1. monoclinic HfO<sub>2</sub> (space group P2<sub>1</sub>/c, no. 14), tantalum atom occupying a hafnium lattice site next to a nitrogen atom occupying an oxygen lattice site, O site, CN = 4 (Hf), d<sub>avg</sub> = 2.20 Å, M = 1 μB (q = -1), 2 μB (q = -2): DD-r2SCAN (remark: the pair isn't bound at some charges; the host also self-traps holes; such values missed their lab check) emission width at 0 K (hole capture at charge -2) 0.54 eV
2. HfF4(100), ligand transfer F* + BF2Cl → Cl* + BF3, which hands Cl to a top Hf atom (originally bonded to 6 F), 1.52 nm² cell: r2SCAN+rVV10 Cl-Hf distance at the transition state (a bond that the reaction forms) 2.41 Å, B-F distance at the transition state (a bond that the reaction forms) 1.41 Å, B-Cl distance at the transition state (a bond that the reaction breaks) 2.44 Å, F-Hf distance at the transition state (a bond that the reaction breaks) 2.30 Å, lower bound on the transition state's imaginary frequency 56 cm-1
3. underdense amorphous InGaZnO<sub>4</sub> of density 4.75 g/cm³, In atom (bonded to 4 O; 2.52 Å from the defect) at two interstitial H from a split H2 (charge 0; as one H on metal and a hydroxyl; the metals nearest to either H are Zn at 1.9 Å, In at 1.9 Å, Ga at 2.4 Å, In at 2.5 Å and Zn at 3.2 Å): LAK on r2SCAN geometries (remark: such values missed their lab check, which had only other elements; a learned potential made the glass; the sign means little, as η is near 1) quadrupole coupling C_Q of ¹¹⁵In -320 MHz
4. rutile TiO2 (space group P42/mnm), Co on Ti's site, net spin 4 μB at charge -1 and 3 μB at charge -2: DD-r2SCAN + one-dimensional multiphonon theory with HSE06 coupling (remark: the spin is unsure; depends on the cell's size; depends on where the coupling is taken; such values missed their lab check badly, and real capture can be far faster) direct multiphonon capture cross-section at 300 K (electron capture at charge -1) 3.8e-21 cm²
5. anatase TiO<sub>2</sub>:Y,P (1 Y and 1 P at Ti sites, 16-formula-unit cell), minimum-energy configuration among those sampled, fully optimized, Pm symmetry, axes as in undistorted anatase, ordered a ≤ b: GGA-PBEsol (remark: the same calculation in r2SCAN+rVV10 missed its lab check; the cell is polar, so this may be a frozen ferroelectric's response) soft-mode frequency along a 47 cm-1, soft-mode frequency along b 112 cm-1, soft-mode frequency along c 279 cm-1, soft-mode share of the ionic permittivity along a 0.40, soft-mode share of the ionic permittivity along b 0.13, soft-mode share of the ionic permittivity along c 0.12
6. O_N substitutional defect near the Al<sub>2</sub>O<sub>3</sub>/GaN(0001) interface, 1.1 Å into the GaN from interface 2 (N-face (000-1) GaN against Al<sub>2</sub>O<sub>3</sub>), site bonded to 1 Al + 3 Ga: HSE (remark: one site in one model) net spin moment (charge state +1) 0.00 μB, length of the O atom's shortest bond, to Ga (charge state +1) 1.939 Å, intrinsic atomic orbital (IAO) charge of the O atom (charge state +1) -0.73 e
7. Cl-decorated V_S near the interface between amorphous SiO<sub>2</sub> and monolayer MoS<sub>2</sub>, 1L-MoS<sub>2</sub> side of interface 1, defect-interface separation 1.5 Å: r2SCAN+rVV10 (remark: one site in one model; not checked against measurements) binding energy (positive if bound) relative to a free Cl atom (charge 0 before and after) 3.33 eV, binding energy (positive if bound) relative to a free Cl atom (Fermi level at the VBM of monolayer MoS2) 4.55 eV, binding energy (positive if bound) relative to a free Cl atom (Fermi level at mid-gap of monolayer MoS2) 3.68 eV
8. monoclinic Ga<sub>2</sub>O<sub>3</sub>, iron atom occupying a gallium lattice site, charge -1, spin 2, on the Ga site with 6 O at a mean 2.00 Å, about Cs symmetry: r2SCAN on HSE06 geometries net spin on all the Fe atoms 3.71 electrons, net spin on all the Ga atoms -0.01 electrons, net spin on all the O atoms 0.31 electrons